[PBEsol] Ta3Tl (#123): density of electronic states g(E) within roughly 0.2 eV on either side of the Fermi level = 0.516 states/eV per atom, Fermi velocity averaged over the Fermi surface = 3.789 10⁵ m/s
[PBEsol] Cs4Mg2Zn2As3P (#42): ρ = 4.735 g/cm³, average nearest-neighbor distance ⟨dNN⟩ = 2.899 Å, a-axis lattice constant = 8.834 Å, unit cell dimension b = 8.845 Å, avg. NN distance at the Zn site (4 neighbors) = 2.637 Å
[PBEsol] ordered CdSe0.6Te0.4 (#44), (010) biaxial strain, ε = -0.8%: V/N = 30.2 Å³/atom
[Stillinger-Weber (force field)] CdHgZn2Te4 (#156): bulk modulus K = 48 GPa
[PBEsol+D3(BJ)-ATM] Cd4SSe2Te (#115): lowest optical phonon frequency at Γ (imaginary shown as negative) = 28.00 1/cm
[WC] Li2Ta2SeS3 (#156): V/N = 16.0 Å³/atom
[LDA] Al3InSnO8 (#8) (remark: doubtful: it includes the strain energy of another functional's geometry): ΔEf = -2.78 eV/atom
[HISS] Zn3Ag (Cmmm): density of electronic states g(E) within roughly 0.2 eV on either side of the Fermi level = 0.190 states/eV per atom, Fermi velocity averaged over the Fermi surface = 13.19 10⁵ m/s
[GW (G0W0@r2SCAN)] Ba2Sb2S5 (P21/c): computed Eg (direct) = 2.491 eV
[SG4] L12 HfPt3, (001) biaxial strain, ε = -0.75%: density of electronic states g(E) within roughly 0.2 eV on either side of the Fermi level = 0.059 states/eV per atom, strain energy = 2.364 meV/atom, ⟨σ∥⟩ (tension positive) = -3.200 GPa
[vdW-DF3-opt2] Ti2Sn (#194) (remark: doubtful: the average over energy may be far from the value at the Fermi level itself, and can even change the other way): density of electronic states g(E) within roughly 0.2 eV on either side of the Fermi level = 0.622 states/eV per atom
[HSE06] InTe (#225), -3% strain applied along the [111] axis: lowest optical phonon frequency at Γ (imaginary shown as negative) = 78.79 1/cm
[PBEsol+DMFT] RhPt3 (Pmmm): largest persistent d-electron local moment in the paramagnet = 0.267 μB, largest instantaneous d-shell magnetic moment = 1.310 μB, effective mass enhancement = 1.110
[r2SCAN] ordered MgS0.5Se0.5 (#156): ρ = 2.725 g/cm³, average nearest-neighbor distance ⟨dNN⟩ = 2.480 Å, a-axis lattice constant = 4.116 Å, lattice constant c = 6.630 Å, minimum nearest-neighbour distance for Mg = 2.450 Å
[rigid-ion Morse (force field)] davemaoite (CaSiO3) (#221), +2% strain applied along the [001] axis: strain energy = 1.630 meV/atom, longitudinal stress in uniaxial tension (+) or compression (−) = 2.678 GPa
[r2SCAN] Ca2Cd2ZnTe5 (#160): hole effective mass (harmonic mean over directions) = 0.434 mₑ
[r2SCAN] Ru3Ti2Al (#164): polycrystalline P-wave velocity = 6.697 km/s, transverse wave speed cT in a polycrystalline solid = 3.624 km/s, θD^el = 499.2 K
[HSE06] marcasite FeS2 (#58), (001)-plane biaxial strain: +1.5%, cell clamped out of plane: computed band gap = 2.27 eV
[LDA] MgZn4S5 (I-4): ΔEf = -1.10 eV/atom
[r2SCAN] VTl2F4 (I4/mmm): a-axis lattice constant = 4.133 Å, lattice constant c = 13.99 Å, ρ = 7.442 g/cm³, average nearest-neighbor distance ⟨dNN⟩ = 2.280 Å, shortest V–neighbor distance in the first coordination shell = 2.064 Å, first-shell V bond distance (max.) = 2.067 Å
[r2SCAN] HgZn4SeTe4 (#8), (001) biaxial strain, ε = +1.5% (remark: without LO-TO splitting): maximum zone-center phonon frequency (no LO-TO splitting) = 202 1/cm
[optB88-vdW] Zn4OTe3 (P-43m), +1.5% biaxial strain in the (001) plane: strain energy = 1.966 meV/atom, ⟨σ∥⟩ (tension positive) = 0.840 GPa
[LDA] ScBiAl2O6 (#146): hole effective mass (harmonic mean over directions) = 1.452 mₑ, mixing enthalpy with respect to R3c BiAlO3 and R3c ScAlO3 = 41.75 meV/atom
[DD-r2SCANH] SnO (Pmn21), +2% biaxial strain in the (001) plane: computed band gap = 2.66 eV; vs lab value: unstrained SnO (P4/nmm): band gap 0.7 eV (indirect, optical absorption)